## Pr₆N₃S₄Cl (space group Pnma, #62)
r²SCAN results
effective mass of electrons: 1.50 m₀

## YAg₂Cl₅ (space group C2/c, #15)
r²SCAN+rVV10 results
effective mass of electrons: 0.45 m₀

## CaAl₁₂O₁₉ (space group P6₃mc, #186)
r²SCAN results
effective mass of electrons: 0.45 m₀

## LiZnGaF6 (space group P42nm)
r²SCAN results
effective mass of electrons: 0.55 m₀